Calculated properties

According to PET-OMAD-S (machine-learned potential), Zr2Nb2CN3 (P4mm) has a formation energy per atom of -1.43 eV per atom.
In the lab, RbI (rocksalt, Fm-3m) shows a band gap of 6.1 eV. According to LDA, CsCl-type RbI (Pm-3m) has a calculated band gap of 3.46 eV.
At the LDA level, CaHAs (Pnma) shows a lowest zone-center optical phonon frequency (negative if imaginary) of 72.75 cm-1.
At the LDA level, Zr3In (P63/mmc) (remark: without LO-TO splitting) shows a highest optical phonon frequency at Γ of 207 cm-1.
At the r2SCAN+rVV10 level, AlSiTe3 (C2/m) shows an atomic volume of 29.2 Å3/atom.
According to BEEF-vdW, Sc2Te (I4/mmm) has an atomic volume of 22.9 Å3/atom.
According to PBEsol, Ir2RhCu (Pmm2) (on the lattice of Ir2RhPt) has a density of states within about 0.2 eV of the Fermi energy of 1.118 states/eV per atom, a ⟨vF⟩ of 3.223 10⁵ m/s, a Drude plasma energy ħω_p averaged over directions of 5.520 eV and a directionally averaged resistivity–mean free path product of 7.093 10⁻¹⁶ Ω m².
When PtS (P42/mmc) at ambient pressure is measured, the optical gap is 0.8 eV (298 K). At the PBEsol level, PtS (P42/mmc) (at 3 GPa) (remark: doubtful: two programs disagree under PBEsol) shows a calculated band gap of 0.51 eV.